Calculated properties

With HSE06, we obtain for monoclinic NiTe2Se2 [C2/m] a theoretical E_g of 0.0 eV.